Calculated properties

Crystal & System & Functional & Remark & Work function [eV] \\
\hline
RhZr3N & film with its surfaces parallel to the (110) planes, around 9 Å in thickness, indices relative to the ordered structure's axes & PBEsol & - & 3.32 \\
ordered MoSSe0.5Te0.5 & Br dopant on a Se site (Br_Se) in a sheet, 1 out of 6 & BEEF-vdW & doubtful & 4.00 \\